First-principles data

the elementary step cyclo[CH(SiI2)CHCHCHCH]* → cyclo[CH(SiI)CHCHCHCH]* + I* on Si-terminated C49 TiSi2(021), axes a < c < b was studied in optB88-vdW//rev-vdW-DF2 (remark: the same calculation in rev-vdW-DF2 missed its lab check), where its activation energy (E_a) relative to the adsorbed reactant state equals 0.01 eV.

Within RPBE//rev-vdW-DF2, the reaction CH3OH* → CH3* + OH* on Rh(211) precovered with 1.7 (EtCp) per nm² (1.78 nm² cell) (remark: a lower path, on which other bonds change too, may exist) is found to have an activation energy (E_a) relative to the adsorbed reactant state of 1.71 eV, a reverse reaction barrier with respect to separately adsorbed products of 2.61 eV and a transition-state energy referenced to the vapor-phase reactant of 1.69 eV.

Hf(NH)F* → HfF* + NH* on Hf/N-terminated HfN(100) was studied in r2SCAN+rVV10//rev-vdW-DF2 (remark: the same calculation in rev-vdW-DF2 missed its lab check; the saddle has no imaginary mode on a rigid slab), where its activation energy (E_a) relative to the adsorbed reactant state equals 2.75 eV.

Within rev-vdW-DF2, the decomposition of *HCOOH to *HCO and *OH on CH2CHCHCH2-modified Ru(0001) (CH2CHCHCH2 coverage 2.0 nm⁻²) (1.02 nm² cell) (remark: this method missed its lab check on clean surfaces' barriers) is found to have an activation energy (E_a) relative to the adsorbed reactant state of 0.33 eV and a change in transition-state energy from the clean surface, with both energies relative to the gas of 0.07 eV.

H2O2* dissociation to 2 OH* on the Ir(111) surface covered with 2.9 PF3 per nm² (1.03 nm² cell) was studied in RPBE//rev-vdW-DF2, where its activation energy (E_a) relative to the adsorbed reactant state equals 0.08 eV, its reverse reaction barrier with respect to separately adsorbed products equals 1.96 eV and its change in transition-state energy from the clean surface, with both energies relative to the gas equals -0.03 eV.

Within r2SCAN+rVV10//rev-vdW-DF2, dissociation of adsorbed AlHF into AlH* and F* on Al-terminated Ni2Al3(10-11) (remark: the same calculation in rev-vdW-DF2 missed its lab check) is found to have an activation energy (E_a) relative to the adsorbed reactant state of 0.32 eV.

Within r2SCAN+rVV10//rev-vdW-DF2, the reaction ZrCp2* → Zr(Cp)* + (Cp)* on Al-terminated D023-ZrAl3(110) (remark: the same calculation in rev-vdW-DF2 missed its lab check; the saddle is mainly another motion than the bond's breaking) is found to have an activation energy (E_a) relative to the adsorbed reactant state of 0.37 eV.

Within RPBE//rev-vdW-DF2, *CH3OH → *CH3O + *H on Mo(110) predosed with iodine to 6.2 atoms nm⁻² (1.12 nm² cell) (remark: the reactant is unbound in this method, so this means little) is found to have an activation energy (E_a) relative to the adsorbed reactant state of 0.48 eV.

Within optB88-vdW//rev-vdW-DF2, the reaction cyclo[CCCHCHCHCH]* → CCHCHCHCHC* on Mo/Si-terminated tetragonal MoSi2(110) (remark: the same calculation in rev-vdW-DF2 missed its lab check) is found to have an activation energy (E_a) relative to the adsorbed reactant state of 2.06 eV.

Al(N(CH3)2)2(EtCp)* → Al(N(CH3)2)2* + EtCp* on Al/Ru-terminated RuAl(110) was studied in rev-vdW-DF2 (remark: this method missed its lab check; an adsorbate's ring lies on the surface, and has nearly left its metal), where its activation energy (E_a) relative to the adsorbed reactant state equals 0.77 eV.

Within rev-vdW-DF2, the reaction SiH3N(CH3)2* → N(CH3)2* + SiH3* on Si-terminated IrSi(011) (axes b < a < c) precovered with 3.8 N(CH3)2 per nm² (1.57 nm² cell) (remark: this method missed its lab check on clean surfaces' barriers; the layer rearranges into a higher form than its reference, and a lower one may exist; it may split as it lands; only an estimate, as no saddle converged) is found to have an activation energy (E_a) relative to the adsorbed reactant state of 0.26 eV.

Within rev-vdW-DF2, the cleavage of one H atom from adsorbed CH4 to form CH3* and H* on the Sc/Si termination of ScSi(010) (axes chosen so that c < a < b) (remark: this method missed its lab check) is found to have an activation energy (E_a) relative to the adsorbed reactant state of 1.20 eV and a transition-state energy referenced to the vapor-phase reactant of 0.94 eV.

*(CH3)3CNH2 → *CH3C(CH2)(CH3)NH2 + *H over Pt(111) was studied in r2SCAN+rVV10//rev-vdW-DF2 (remark: the same calculation in rev-vdW-DF2 missed its lab check), where its activation energy (E_a) relative to the adsorbed reactant state equals 0.76 eV and its transition-state energy referenced to the vapor-phase reactant equals -1.07 eV.

dissociation of adsorbed CH3CH(CH2)NCHCHNCH(CH3)CH3 into CH3CH(CH3)NCHCHNC(CH2)CH3* and H* on Al-terminated NiAl(100) was studied in optB88-vdW//rev-vdW-DF2 (remark: the same calculation in rev-vdW-DF2 missed its lab check), where its activation energy (E_a) relative to the adsorbed reactant state equals 0.77 eV.

the reaction AlH(CH3)I* → AlHI* + CH3* on Al/Cu-terminated θ-CuAl2(101) was studied in rev-vdW-DF2 (remark: this method missed its lab check), where its activation energy (E_a) relative to the adsorbed reactant state equals 0.67 eV and its transition-state energy referenced to the vapor-phase reactant equals -0.98 eV.

Within RPBE//rev-vdW-DF2, the reaction Co(acac)3* → Co(CH3C(O)CHC(CH2)O)(acac)2* + H* on Co/Si-terminated CoSi(100) precovered with 14.1 Si per nm² (1.56 nm² cell, acac: acetylacetonate) (remark: the surface itself rearranges; the reactant is unbound in this method, so this means little) is found to have an activation energy (E_a) relative to the adsorbed reactant state of 0.73 eV.

the reaction cyclo[CH(SiH)CHCHCHCH]* → cyclo[CH(Si)CHCHCHCH]* + H* on Si-terminated Mo5Si3(110) was studied in r2SCAN+rVV10//rev-vdW-DF2 (remark: the same calculation in rev-vdW-DF2 missed its lab check), where its activation energy (E_a) relative to the adsorbed reactant state equals 0.46 eV.

the reaction cyclo[CCHCHCHCH]* → cyclo[CCCHCHCH]* + H* on Al/Cu-terminated η2-CuAl(001) (axes b < c < a) was studied in optB88-vdW//rev-vdW-DF2 (remark: the same calculation in rev-vdW-DF2 missed its lab check), where its activation energy (E_a) relative to the adsorbed reactant state equals 1.86 eV.

Within RPBE//rev-vdW-DF2, CHOH(a) → HCO(a) + H(a) on Ti5Si3(0001)-Si/Ti (remark: the program warned about an electronic state) is found to have an activation energy (E_a) relative to the adsorbed reactant state of 0.61 eV.

the elementary step SiH3Cl* → SiH3* + Cl* on the Si termination of tetragonal WSi2(112) at 12.9 nm⁻² O precoverage (1.24 nm² cell) was studied in rev-vdW-DF2 (remark: this method missed its lab check on clean surfaces' barriers; the surface itself rearranges; it may split as it lands; may include a further rebuilding of the surface), where its activation energy (E_a) relative to the adsorbed reactant state equals 1.64 eV.

Within RPBE//rev-vdW-DF2, SiHF3* dissociation to SiF3* + H* over Si-terminated HfSi(210) (lattice constants b < c < a) is found to have an activation energy (E_a) relative to the adsorbed reactant state of 0.14 eV and a transition-state energy referenced to the vapor-phase reactant of -0.18 eV.

the reaction Ta(N(CH3)2)5(NH)* → Ta(HN(CH3)2)(N(CH3)2)4N* on N-terminated ε-TaN(10-11) was studied in RPBE//rev-vdW-DF2 (remark: only an estimate, as no saddle converged), where its activation energy (E_a) relative to the adsorbed reactant state equals 0.95 eV.

CH3CHCH2* → CH2CHCH2* + H* on Si-terminated PtSi(011) (b < a < c) with 15.8 Si nm⁻² preadsorbed (1.58 nm² cell) was studied in r2SCAN+rVV10//rev-vdW-DF2 (remark: the same calculation in rev-vdW-DF2 missed its lab check on clean surfaces' barriers; the surface itself rearranges; the barrier may be too high, as the path starts above the reactants' lowest state; the search may have missed a lower arrangement of the layer), where its activation energy (E_a) relative to the adsorbed reactant state equals 2.12 eV.

Within optB88-vdW//rev-vdW-DF2, the surface step Ru(CO)4(ads) → Ru(CO)3(ads) + CO(ads) on RuSi(110) (CsCl type, Ru/Si termination) with 14.4 preadsorbed Si per nm² (0.97 nm² cell) (remark: the same calculation in rev-vdW-DF2 missed its lab check on clean surfaces' barriers; an adsorbed state may be short-lived) is found to have an activation energy (E_a) relative to the adsorbed reactant state of 0.37 eV.

SiH4(ads) → SiH3(ads) + H(ads) on Si-terminated NiSi2(111), PF3-precovered at 1.7 nm⁻² (1.15 nm² cell) was studied in optB88-vdW//rev-vdW-DF2 (remark: the same calculation in rev-vdW-DF2 missed its lab check on clean surfaces' barriers), where its activation energy (E_a) relative to the adsorbed reactant state equals 0.81 eV, its transition-state energy referenced to the vapor-phase reactant equals 0.50 eV and its change in transition-state energy from the clean surface, with both energies relative to the gas equals -0.13 eV.

Within RPBE//rev-vdW-DF2, the reaction H2* → 2 H* on Ni-terminated δ-Ni2Si(100) (axes b < a < c) precovered with 2.9 PF3 per nm² (1.05 nm² cell) is found to have an activation energy (E_a) relative to the adsorbed reactant state of 0.44 eV, a reverse reaction barrier with respect to separately adsorbed products of 0.54 eV, a transition-state energy referenced to the vapor-phase reactant of 0.14 eV and a change in transition-state energy from the clean surface, with both energies relative to the gas of 0.04 eV.